Computed values

[HSE06 on r2SCAN geometries] C (Fd-3m), interstitial N at the 30° Shockley partial, Burgers vector 1/6⟨112⟩, line along ⟨110⟩, glide plane (111), core structure: glide set, with its core atoms paired along the line, one defect per 10.1 Å of line (remark: not checked against measurements): most stable charge state (at the core, Fermi level at mid-gap) = 0.00 e, most stable charge state (in the bulk, Fermi level at mid-gap) = 0.00 e, transition level above the bulk valence band (+1/0, at the core) = 1.20 eV, transition level above the bulk valence band (0/-1, at the core) = 3.14 eV, transition level above the bulk valence band (+1/0, in the bulk) = 0.69 eV, transition level above the bulk valence band (0/-1, in the bulk) = 4.01 eV